r2SCAN meta-GGA gives the N$_\text{i}$ defect in B-niobium pentoxide (remark: this charge state isn't settled) a minimum N–O interatomic distance in charge state +3 of 1.25 Å, a minimum N–O interatomic distance in charge state 0 of 1.29 Å, a minimum N–O interatomic distance in charge state -1 of 1.32 Å and a minimum N–Nb interatomic distance in charge state -3 of 2.10 Å.